Calculated properties

Within B1WC, antiperovskite Ca3SnO (Pm-3m) is found to have a calculated energy gap of 0.47 eV.

orthorhombic yttrium orthoaluminate (Pnma) ((001) plane strained biaxially by -2.4%) was studied in HSE, where its calculated energy gap equals 7.07 eV.

Within r²SCAN, Mg2ZnO3 (I4/mmm) is found to have a calculated energy gap of 3.13 eV.

Within HLE17, orthorhombic CdSnAsSb (I212121) is found to have a calculated energy gap of 0.00 eV.

Within HSE06+D3(BJ), triclinic AuGaTe2 (P1) ((001) plane strained biaxially by +0.5%) is found to have a calculated energy gap of 0.90 eV.

Within r2SCAN+SOC, tetragonal ScZn2Ge (P4/mmm) is found to have a calculated energy gap of 0.00 eV.

monoclinic Al2InGa2As5 (Cm) (+2.4% (010) biaxial strain, out-of-plane dimension fixed) was studied in DD-PBE0, where its calculated energy gap equals 0.76 eV.

Within PBEsol+D3, triclinic ordered KI1.5Cl0.5 (P-1) is found to have a calculated energy gap of 1.71 eV.

tetragonal NaLiTe (P4/nmm) was studied in LC-ωPBE, where its calculated energy gap equals 7.70 eV.

cubic NaMoTl2F6 (Fm-3m) (+2% (111) biaxial strain, out-of-plane dimension fixed) was studied in DD-r2SCANH, where its calculated energy gap equals 4.56 eV.

Within TPSS, hexagonal dimanganese nitride (P63/mmc) (+3.6% (0001) biaxial strain, out-of-plane dimension fixed) is found to have a calculated energy gap of 0.00 eV.

monoclinic Cd3Sc3As3Se2S (Cm) was studied in DD-PBE0, where its calculated energy gap equals 2.35 eV.

monoclinic ordered In0.5Ga0.5At3 (C2) was studied in RS-DDH+SOC, where its calculated energy gap equals 0.85 eV.

Within r2SCAN+D3(BJ), HfSnSSe3 (P3m1) (remark: doubtful: two programs disagree under rev-vdW-DF2) is found to have a calculated energy gap of 0.64 eV.

monoclinic Cs4AuLiAs2 (C2/m) was studied in evGW@r2SCAN, where its calculated energy gap equals 2.14 eV.

Within DSH, monoclinic monocalcium aluminate (P21/m) (+1.6% (001) biaxial strain, out-of-plane dimension fixed) is found to have a calculated energy gap of 8.60 eV.